Relaxed structures from a DFT study of the etch step (*Ge)GeCl3 → *GeCl + GeCl2(g) (GeCl2 leaving) on Ge(111), with one H on each top Ge atom

They can include metastable forms, forms that only their symmetry keeps from distorting, and reference structures, such as a clean host or a free molecule. Many lattices were held, and may come from another functional. Learned potentials proposed many of the starting structures, and made any amorphous part.

A slab (3 Cl, 55 Ge and 17 H atoms), relaxed in r2SCAN+rVV10 with the first 27 atoms held:
75
Lattice="11.9997 0 0 -5.9999 10.3921 0 0 0 27.5" pbc="T T F"
H 0 0 6
H 4 0 6
H 8 0 6
H -2 3.464 6
H 2 3.464 6
H 6 3.464 6
H -4 6.928 6
H 0 6.928 6
H 4 6.928 6
Ge 0 0 7.541
Ge 4 0 7.541
Ge 8 0 7.541
Ge -2 3.464 7.541
Ge 2 3.464 7.541
Ge 6 3.464 7.541
Ge -4 6.928 7.541
Ge 0 6.928 7.541
Ge 4 6.928 7.541
Ge 0 2.309 8.358
Ge 4 2.309 8.358
Ge 8 2.309 8.358
Ge -2 5.773 8.358
Ge 2 5.773 8.358
Ge 6 5.773 8.358
Ge -4 9.237 8.358
Ge 0 9.237 8.358
Ge 4 9.237 8.358
Ge 0.001 2.311 10.791
Ge 4.001 2.31 10.794
Ge 8 2.31 10.791
Ge -1.998 5.774 10.791
Ge 2.002 5.777 10.802
Ge 6.002 5.775 10.801
Ge -3.997 9.239 10.796
Ge 0.004 9.237 10.795
Ge 4.002 9.236 10.801
Ge 2.002 1.156 11.609
Ge 6.001 1.154 11.606
Ge 10.002 1.156 11.607
Ge 0.002 4.619 11.609
Ge 4.003 4.621 11.624
Ge 8.005 4.618 11.609
Ge -1.996 8.083 11.607
Ge 2.005 8.085 11.635
Ge 6.004 8.083 11.629
Ge 2.005 1.158 14.047
Ge 5.996 1.154 14.045
Ge 10.003 1.163 14.047
Ge -0.002 4.623 14.049
Ge 8.006 4.616 14.048
Ge -1.996 8.089 14.046
Ge 4.001 4.589 14.081
Ge 1.978 8.109 14.095
Ge 6.037 8.103 14.087
Ge 4 0.002 14.845
Ge -1.995 3.467 14.845
Ge 4.008 6.93 14.795
Ge 0.004 0.026 14.853
Ge 8.002 0.033 14.858
Ge 1.983 3.458 14.851
Ge 6.021 3.454 14.85
Ge -3.971 6.916 14.851
Ge -0.012 6.923 14.858
H 0.013 0.053 16.398
H 7.992 0.067 16.402
H 1.962 3.43 16.395
H 6.051 3.434 16.394
H -1.994 3.462 16.393
H -3.932 6.906 16.394
H -0.045 6.915 16.402
H -1.993 10.39 16.393
Ge 4.026 6.92 17.26
Cl 4.005 4.943 18.132
Cl 2.322 7.926 18.128
Cl 5.754 7.891 18.122

A slab (3 Cl, 55 Ge and 17 H atoms), relaxed in r2SCAN+rVV10 with the first 27 atoms held:
75
Lattice="11.9997 0 0 -5.9999 10.3921 0 0 0 27.5" pbc="T T F"
H 0 0 6
H 4 0 6
H 8 0 6
H -2 3.464 6
H 2 3.464 6
H 6 3.464 6
H -4 6.928 6
H 0 6.928 6
H 4 6.928 6
Ge 0 0 7.541
Ge 4 0 7.541
Ge 8 0 7.541
Ge -2 3.464 7.541
Ge 2 3.464 7.541
Ge 6 3.464 7.541
Ge -4 6.928 7.541
Ge 0 6.928 7.541
Ge 4 6.928 7.541
Ge 0 2.309 8.358
Ge 4 2.309 8.358
Ge 8 2.309 8.358
Ge -2 5.773 8.358
Ge 2 5.773 8.358
Ge 6 5.773 8.358
Ge -4 9.237 8.358
Ge 0 9.237 8.358
Ge 4 9.237 8.358
Ge 0.003 2.307 10.791
Ge 4 2.3 10.795
Ge 8 2.309 10.794
Ge -2.001 5.773 10.794
Ge 1.996 5.776 10.8
Ge 6.003 5.77 10.795
Ge -3.997 9.242 10.791
Ge -0.003 9.238 10.8
Ge 3.994 9.238 10.798
Ge 2 1.154 11.624
Ge 6.004 1.154 11.619
Ge 10.003 1.156 11.607
Ge 0 4.613 11.608
Ge 4 4.613 11.603
Ge 8.003 4.616 11.619
Ge -2.002 8.081 11.611
Ge 2 8.082 11.641
Ge 6.003 8.085 11.597
Ge 10.002 1.158 14.045
Ge -0.003 4.614 14.048
Ge 6.032 8.106 14.039
Ge 2.004 1.15 14.07
Ge 6.001 1.155 14.061
Ge 3.999 4.577 14.052
Ge 8.001 4.62 14.062
Ge -2.007 8.089 14.051
Ge 1.958 8.109 14.104
Ge 4.008 6.925 14.716
Ge -1.998 3.461 14.845
Ge -0.032 6.91 14.85
Ge -0.005 0.01 14.858
Ge 8.009 0.031 14.87
Ge 1.989 3.46 14.856
Ge 6.01 3.461 14.859
Ge -3.995 6.926 14.853
Ge -1.993 10.391 14.859
H 8.028 0.067 16.411
H 9.999 3.45 16.392
H 2.001 3.466 16.404
H 6.002 3.461 16.406
H -3.997 6.942 16.399
H -0.09 6.877 16.39
H -1.986 10.376 16.406
H 5.99 10.383 16.404
Cl 4.24 6.931 16.963
Ge 1.99 6.379 18.43
Cl 1.284 8.495 18.38
Cl 3.229 6.466 20.243

A slab (3 Cl, 55 Ge and 17 H atoms), relaxed in r2SCAN+rVV10 with the first 27 atoms held:
75
Lattice="11.9997 0 0 -5.9999 10.3921 0 0 0 27.5" pbc="T T F"
H 0 0 6
H 4 0 6
H 8 0 6
H -2 3.464 6
H 2 3.464 6
H 6 3.464 6
H -4 6.928 6
H 0 6.928 6
H 4 6.928 6
Ge 0 0 7.541
Ge 4 0 7.541
Ge 8 0 7.541
Ge -2 3.464 7.541
Ge 2 3.464 7.541
Ge 6 3.464 7.541
Ge -4 6.928 7.541
Ge 0 6.928 7.541
Ge 4 6.928 7.541
Ge 0 2.309 8.358
Ge 4 2.309 8.358
Ge 8 2.309 8.358
Ge -2 5.773 8.358
Ge 2 5.773 8.358
Ge 6 5.773 8.358
Ge -4 9.237 8.358
Ge 0 9.237 8.358
Ge 4 9.237 8.358
Ge 0.002 2.308 10.791
Ge 4.006 2.303 10.788
Ge 8.005 2.307 10.795
Ge -1.997 5.776 10.796
Ge 1.999 5.777 10.796
Ge 6.007 5.772 10.794
Ge -3.99 9.239 10.796
Ge 0.004 9.238 10.8
Ge 4.001 9.241 10.798
Ge 2.006 1.157 11.606
Ge 6.006 1.155 11.617
Ge 10.007 1.156 11.623
Ge 0.002 4.615 11.61
Ge 4.003 4.616 11.592
Ge 8.007 4.615 11.615
Ge -1.992 8.082 11.628
Ge 2.007 8.083 11.633
Ge 6.005 8.083 11.606
Ge 2.012 1.159 14.044
Ge 0 4.613 14.05
Ge 4.003 4.584 14.037
Ge 10.006 1.149 14.066
Ge 6.004 1.16 14.058
Ge 8.01 4.615 14.058
Ge -1.994 8.085 14.072
Ge 1.96 8.111 14.095
Ge 6.042 8.108 14.056
Ge 4.007 6.929 14.718
Ge 4.007 0.005 14.848
Ge 1.998 3.463 14.848
Ge 0.019 0.016 14.853
Ge 8.002 0.027 14.871
Ge -1.991 3.456 14.853
Ge 6.012 3.467 14.851
Ge -3.986 6.919 14.856
Ge -0.011 6.905 14.866
H 0.063 0.005 16.395
H 3.999 0.016 16.396
H 7.99 0.051 16.41
H -1.986 3.462 16.401
H 2.017 3.46 16.395
H 5.996 3.473 16.397
H -3.991 6.92 16.403
H -0.018 6.874 16.408
Cl 4.109 6.718 16.991
Cl 1.166 8.48 18.43
Cl 4.112 10.108 18.465
Ge 3.258 8.162 19.11

A slab (3 Cl, 55 Ge and 17 H atoms), relaxed in r2SCAN+rVV10 with the first 27 atoms held:
75
Lattice="11.9997 0 0 -5.9999 10.3921 0 0 0 27.5" pbc="T T F"
H 0 0 6
H 4 0 6
H 8 0 6
H -2 3.464 6
H 2 3.464 6
H 6 3.464 6
H -4 6.928 6
H 0 6.928 6
H 4 6.928 6
Ge 0 0 7.541
Ge 4 0 7.541
Ge 8 0 7.541
Ge -2 3.464 7.541
Ge 2 3.464 7.541
Ge 6 3.464 7.541
Ge -4 6.928 7.541
Ge 0 6.928 7.541
Ge 4 6.928 7.541
Ge 0 2.309 8.358
Ge 4 2.309 8.358
Ge 8 2.309 8.358
Ge -2 5.773 8.358
Ge 2 5.773 8.358
Ge 6 5.773 8.358
Ge -4 9.237 8.358
Ge 0 9.237 8.358
Ge 4 9.237 8.358
Ge 0 2.3 10.789
Ge 4.001 2.302 10.795
Ge 7.996 2.308 10.797
Ge -2.005 5.778 10.801
Ge 1.999 5.771 10.792
Ge 6.003 5.77 10.795
Ge -3.993 9.235 10.8
Ge -0.014 9.243 10.798
Ge 4.003 9.241 10.788
Ge 2 1.152 11.618
Ge 6 1.155 11.633
Ge 9.999 1.154 11.611
Ge -0.002 4.61 11.595
Ge 4.001 4.614 11.604
Ge 8.002 4.615 11.625
Ge 1.998 8.088 11.584
Ge 6 8.082 11.604
Ge -1.998 8.078 11.655
Ge -0.001 4.578 14.034
Ge 4.001 4.589 14.049
Ge 2.006 8.117 14.022
Ge 6.025 8.097 14.048
Ge 1.997 1.147 14.06
Ge 5.996 1.153 14.08
Ge 9.997 1.155 14.051
Ge 8 4.618 14.069
Ge -2.017 8.089 14.123
Ge 0.029 6.903 14.746
Ge 4.003 6.925 14.749
Ge 3.995 0.015 14.881
Ge 8.005 0.011 14.861
Ge 11.993 0.005 14.853
Ge 2 3.454 14.851
Ge 6.006 3.463 14.864
Ge 9.996 3.456 14.858
Ge 7.985 6.915 14.882
H 0.209 6.805 16.339
H 3.965 0.049 16.423
H -1.975 3.446 16.403
H 1.99 3.468 16.399
H 5.995 3.471 16.41
H 7.926 6.926 16.421
H 2.038 10.381 16.403
H 5.997 10.391 16.4
Cl 3.919 6.936 16.948
Cl -0.095 9.054 18.232
Cl -1.94 6.193 18.264
Ge 0.188 6.849 18.261

A slab (3 Cl, 55 Ge and 17 H atoms), relaxed in r2SCAN+rVV10 with the first 27 atoms held:
75
Lattice="11.9997 0 0 -5.9999 10.3921 0 0 0 27.5" pbc="T T F"
H 0 0 6
H 4 0 6
H 8 0 6
H -2 3.464 6
H 2 3.464 6
H 6 3.464 6
H -4 6.928 6
H 0 6.928 6
H 4 6.928 6
Ge 0 0 7.541
Ge 4 0 7.541
Ge 8 0 7.541
Ge -2 3.464 7.541
Ge 2 3.464 7.541
Ge 6 3.464 7.541
Ge -4 6.928 7.541
Ge 0 6.928 7.541
Ge 4 6.928 7.541
Ge 0 2.309 8.358
Ge 4 2.309 8.358
Ge 8 2.309 8.358
Ge -2 5.773 8.358
Ge 2 5.773 8.358
Ge 6 5.773 8.358
Ge -4 9.237 8.358
Ge 0 9.237 8.358
Ge 4 9.237 8.358
Ge 0.002 2.303 10.79
Ge 4.001 2.303 10.795
Ge 7.997 2.311 10.796
Ge -2.004 5.777 10.8
Ge 2 5.771 10.792
Ge 6.003 5.772 10.795
Ge -3.991 9.236 10.799
Ge -0.011 9.243 10.797
Ge 4.006 9.246 10.788
Ge 2.001 1.152 11.62
Ge 6.001 1.155 11.628
Ge 10 1.159 11.612
Ge -0.001 4.612 11.599
Ge 4.002 4.614 11.606
Ge 8.001 4.618 11.625
Ge 2.002 8.089 11.579
Ge 6.003 8.084 11.606
Ge -1.996 8.078 11.65
Ge -0.002 4.581 14.039
Ge 2.006 8.118 14.017
Ge 6.023 8.098 14.05
Ge 1.998 1.146 14.062
Ge 5.997 1.151 14.074
Ge 9.998 1.158 14.051
Ge 4.004 4.587 14.052
Ge 8.001 4.618 14.07
Ge -2.023 8.088 14.115
Ge 0.025 6.909 14.743
Ge 4 6.925 14.75
Ge 3.997 0.011 14.878
Ge 8.006 0.012 14.858
Ge 11.992 0.006 14.855
Ge 2 3.454 14.852
Ge 6.008 3.459 14.866
Ge 9.996 3.457 14.859
Ge 7.981 6.915 14.884
H 0.211 6.816 16.334
H 3.977 0.04 16.42
H -1.98 3.451 16.404
H 1.992 3.468 16.4
H 5.998 3.46 16.412
H 7.93 6.927 16.424
H 2.034 10.38 16.4
H 5.996 10.39 16.401
Cl 3.921 6.944 16.95
Cl -1.91 6.209 18.291
Ge 0.229 6.83 18.256
Cl -0.021 9.039 18.276
